Computed values

CaP₂O₆ in C2/m, No. 12 by PBEsol → ⟨d⟩ from the P site to its 5 NNs 1.694 Å